Simulation summary

| formula | symmetry | case | functional | remark | ²⁹Si HFC A_xx (principal value of smallest magnitude) [MHz] | ²⁹Si A-tensor principal component of second-largest magnitude [MHz] | largest-magnitude principal component of A(²⁹Si) [MHz] |
|---|---|---|---|---|---|---|---|
| diamond cubic Si | Fd-3m | Zn on Si's site next to Zn on Si's site, charge -1, spin 1/2, about C2h symmetry, nucleus: Si with 1 Zn at 2.33 Å and 3 Si at 2.33 to 2.36 Å, 4.02 Å from the atom with the most spin, mean of 2 alike | HSE06 hybrid DFT | probably depends on the cell's size; rough, as it's sensitive to the k-mesh; the isotropic part lacks core polarization | 7.53 | 9.30 | 10.5 |